First-principles data

A tellurium atom occupying a selenium lattice site (site 3 of 3) in W₂SSe₃ [P6̄m2] (sublattice concentration 1/18) was studied in HSE06@PBE (remark: doubtful), where its calculated maximum gap around the Fermi energy equals 0.953 eV.

Within PBE0@PBE, SnGe₄Te₅ [Cm] is found to have a calculated maximum gap around the Fermi energy of 0.955 eV and a calculated ε(lowest unoccupied) − ε(highest occupied) of 0.955 eV.